Within r²SCAN+rVV10, MgRu3Os3Al2Si7 in #2 is found to have an incompressibility of 210 GPa.
Within r²SCAN+U, Ba6Mg2CrTaMo2O18 in Immm is found to have an incompressibility of 142 GPa.
TlTaO3 in #99 was studied in r²SCAN+rVV10, where its incompressibility equals 142 GPa.
Li3Mg2FeO6 in #12 was studied in r²SCAN+U, where its incompressibility equals 114 GPa.
Within DFT-r2SCAN, Li2UMo2O10 in #2 is found to have an incompressibility of 23 GPa.
Within r²SCAN+rVV10, In7AsP6 in I-4m2 is found to have an incompressibility of 69 GPa.
Within DFT-r2SCAN, Zr5In4 in P4/mmm is found to have an incompressibility of 98 GPa.
Within DFT-r2SCAN, Cu2FeS3 in #9 is found to have an incompressibility of 84 GPa.
SrTi4(AsO4)6 in #148 was studied in DFT-r2SCAN, where its incompressibility equals 60 GPa.
ReIr in #187 was studied in DFT-r2SCAN, where its incompressibility equals 398 GPa.
Within DFT-PBEsol, RbAgTe in #198 is found to have an incompressibility of 25 GPa.
KCuU2V2O12 in Pc was studied in DFT-r2SCAN, where its incompressibility equals 45 GPa.
Within DFT-r2SCAN, Hf4AsN4Te in #194 is found to have an incompressibility of 150 GPa.
Ga7MoSi8O28 in P1 was studied in DFT-r2SCAN, where its incompressibility equals 117 GPa.
Y2FeIr5B2 in #127 was studied in DFT-r2SCAN, where its incompressibility equals 221 GPa.
Within r²SCAN+rVV10, ordered Cs2In1.5Al0.5SiP4 in #23 is found to have an incompressibility of 31 GPa.
Within DFT-PBEsol, Sc4SnSe3 in #139 is found to have an incompressibility of 82 GPa.
Within DFT-r2SCAN, rock-salt scandium monoselenide in #225 is found to have an incompressibility of 88 GPa.
ordered Cs0.5Rb0.5BaHfTaO6 in #38 was studied in DFT-r2SCAN, where its incompressibility equals 96 GPa.
Within DFT-r2SCAN, ordered Li2Cd0.5Zn0.5In2Se2S3 in #11 is found to have an incompressibility of 37 GPa.
Within r²SCAN+rVV10, Li2CuI3 in #36 is found to have an incompressibility of 23 GPa.
CaScS2 in R-3m was studied in DFT-r2SCAN, where its incompressibility equals 82 GPa.
NaLaS2 (sodium lanthanum disulfide) in #12 was studied in DFT-r2SCAN, where its incompressibility equals 45 GPa.
BaMn2Bi2 in I4/mmm was studied in r²SCAN+rVV10, where its incompressibility equals 40 GPa.